First-principles data

1. (110)-oriented tungsten with 1.2 × 10¹⁴ fluorine atoms/cm² added to its bare surface, recoil ejection of WF from the surface, kick along the outward normal to the group WF as a whole with ligands that it shared with its neighbours, which has 10 W-W and 1 F-W bonds to the surface and whose W lies 1.62 Å below the highest atom, 0.85 nm² cell at 0 K, one trajectory after a recoil of 11.43 eV: r2SCAN molecular dynamics rise of the WF (at 16.26 fs) 0.530 Å, rise of the WF (at 33.6 fs) 1.05 Å, rise of the WF (at 51.79 fs) 1.54 Å, rise of the WF (at 72.48 fs) 2.03 Å, rise of the WF (at 98.46 fs) 2.54 Å, rise of the WF (at 131.09 fs) 3.04 Å